At the r²SCAN+rVV10 with HSE06 band edges level, a rhombohedral Sb2Te3 (0001)/hexagonal TlInS2 (0001) junction shows a valence offset (film less substrate) of -0.216 eV and a conduction offset (film less substrate) of -0.788 eV.
At the r²SCAN+rVV10 with HSE06 band edges level, Fm-3m MgO(100) on Fd-3m C(111) shows a valence offset (film less substrate) of -2.13 eV and a conduction offset (film less substrate) of -0.737 eV.
According to r²SCAN+rVV10 with HSE06 band edges, a cubic KBr (110)/cubic SiGe (110) junction has a valence offset (film less substrate) of -4.29 eV and a conduction offset (film less substrate) of 0.218 eV.
According to r²SCAN+rVV10 with HSE06 band edges, a cubic ZnTe (110)/rhombohedral RbTmO2 (0001) junction, fit 2 (remark: 4f levels left out) has a valence offset (film less substrate) of -1.29 eV and a conduction offset (film less substrate) of -4.37 eV.
According to r²SCAN+rVV10 with HSE06 band edges, a trigonal HfS2 (0001)/orthorhombic MgSiN2 (100) junction has a valence offset (film less substrate) of 0.374 eV and a conduction offset (film less substrate) of -3.37 eV.
According to r²SCAN+rVV10 with HSE06 band edges, a tetragonal AgInSe2 (110)/cubic CsF (110) junction has a valence offset (film less substrate) of 3.00 eV and a conduction offset (film less substrate) of -3.46 eV.
According to r²SCAN+rVV10 with HSE06 band edges, a tetragonal SnO2 (100)/cubic TlBr (110) junction, fit 2 has a valence offset (film less substrate) of -2.20 eV and a conduction offset (film less substrate) of -1.20 eV.
At the r²SCAN+rVV10 with HSE06 band edges level, a cubic RbF (100)/tetragonal BaWO4 (001) junction shows a valence offset (film less substrate) of -0.844 eV and a conduction offset (film less substrate) of 0.682 eV.
According to r²SCAN+rVV10 with HSE06 band edges, Fm-3m LiH(100) on I4/mmm Ca4P2O(001) has a valence offset (film less substrate) of -1.06 eV and a conduction offset (film less substrate) of 0.871 eV.
According to r²SCAN+rVV10 with HSE06 band edges, a cubic NaBr (100)/tetragonal BaHfN2 (001) junction, fit 2 has a valence offset (film less substrate) of -3.75 eV and a conduction offset (film less substrate) of -0.552 eV.
At the r²SCAN+rVV10 with HSE06 band edges level, a cubic KCl (100)/orthorhombic NdBO3 (101) junction (remark: 4f levels left out) shows a valence offset (film less substrate) of -0.872 eV and a conduction offset (film less substrate) of -0.701 eV.
According to r²SCAN+rVV10 with HSE06 band edges, a tetragonal CdSnP2 (110)/tetragonal AlInAs2 (100) [zincblende (110)] junction has a valence offset (film less substrate) of -0.211 eV and a conduction offset (film less substrate) of -0.410 eV.